According to r2SCAN, Mo diffusion in bulk bcc W (remark: this method missed its lab check) has an activation energy for migration of the Mo–vacancy pair on W sites of 1.89 eV.